{"formula": "C4H5N3O2", "sg": "No. 1", "case": "at 2 GPa", "xc": "EV93", "hole mass (harmonic mean over directions) [m_e]": 1.500}
{"formula": "Cd3Mg3S4Se2", "sg": "No. 12", "xc": "r2SCAN", "remark": "doubtful", "hole mass (harmonic mean over directions) [m_e]": 0.658}
{"formula": "LiFeO3", "sg": "No. 148", "xc": "PBEsol", "hole mass (harmonic mean over directions) [m_e]": 2.627, "largest spin moment on one atom [μB]": 2.100}
{"formula": "rhombohedral sulphur", "case": "+2.25% biaxial strain in the (0001) plane, other dimensions held", "xc": "r2SCAN", "hole mass (harmonic mean over directions) [m_e]": 2.887}
{"formula": "KRuO3", "sg": "P21/c", "xc": "optPBE-vdW", "remark": "doubtful: the gap is so narrow that the bands may be inverted", "hole mass (harmonic mean over directions) [m_e]": 4.384}
{"formula": "bismuth orthoniobate", "sg": "No. 36", "xc": "WC", "hole mass (harmonic mean over directions) [m_e]": 1.470}
{"formula": "Ag2CdSiS3Te", "sg": "No. 8", "case": "+1.6% biaxial strain in the (001) plane", "xc": "r2SCAN", "hole mass (harmonic mean over directions) [m_e]": 0.783, "energy relative to the unstrained cell [meV/atom]": 1.924, "mean in-plane stress, positive in tension [GPa]": 0.826}
{"formula": "C16H28N2S2Zn", "sg": "No. 5", "xc": "r²SCAN+D3(BJ)", "hole mass (harmonic mean over directions) [m_e]": 2.295}
{"formula": "NiZnCl6", "sg": "No. 148", "xc": "PBEsol", "hole mass (harmonic mean over directions) [m_e]": 1.163}
{"formula": "As2SeOBr2", "sg": "No. 6", "xc": "PBEsol", "hole mass (harmonic mean over directions) [m_e]": 0.998}
{"formula": "krypton", "sg": "No. 229", "xc": "rVV10", "remark": "doubtful", "hole mass (harmonic mean over directions) [m_e]": 1.646}
{"formula": "Ga2GeS5", "sg": "No. 63", "xc": "r2SCAN", "remark": "doubtful", "hole mass (harmonic mean over directions) [m_e]": 1.315}